[r²SCAN+rVV10] LiAgCu2I4 (P-42m): net spin moment = 0.00 μ_B/atom
[DFT (r2SCAN)] Ta3Co2Be (Fd-3m, No. 227): net spin moment = 0.00 μ_B/atom
[DFT (r2SCAN)] Rb2BaPuO6 (R-3): net spin moment = 0.00 μ_B/atom
[DFT (r2SCAN)] ScZrAl2 (P4/mmm) (remark: the magnetic order is undecided): net spin moment = 0.19 μ_B/atom
[DFT (PBE)] BaCu2S2 (I4/mmm): net spin moment = 0.00 μ_B/atom
[r²SCAN+D4] As4OS3·H2O (P1, No. 1): net spin moment = 0.00 μ_B/atom
[DFT (r2SCAN)] Ta5Ni4Os3 (P4/mmm, No. 123): net spin moment = 0.00 μ_B/atom
[r²SCANh] Ca2TiO4 (P21/c): net spin moment = 0.00 μ_B/atom
[DFT (r2SCAN)] Ba2CaWO6 (barium calcium tungstate) (R-3, No. 148): net spin moment = 0.00 μ_B/atom
[r²SCAN+rVV10] MnOCl2 (Immm, No. 71): net spin moment = 0.00 μ_B/atom
[DFT (PBE)] Ba4MnO5 (Pmmn, No. 59): net spin moment = 0.00 μ_B/atom
[DFT (r2SCAN)] L12 TiAl3 (Pm-3m): net spin moment = 0.00 μ_B/atom